Calculated properties

| compound | case | functional | remark | net growth per cycle (GPC) of Rh at 300 °C [atoms/nm²] |
|---|---|---|---|---|
| thermal ALD of Rh on Rh(111) using CpRh(butadiene) followed by H2O | doses: 10 Pa for 2 s then 100 Pa for 10 s, with 5 s purges | a mean-field microkinetic model on optB88-vdW//rev-vdW-DF2 (worse than guessing on published processes) | this model missed its lab check; the precursor already loosens a ligand as it lands; the model has no sink for the precursor's carbon, so any that stays limits growth; no growth of Rh, with solid C favoured; that may be false, as this functional puts deposition too far uphill | 0.00 |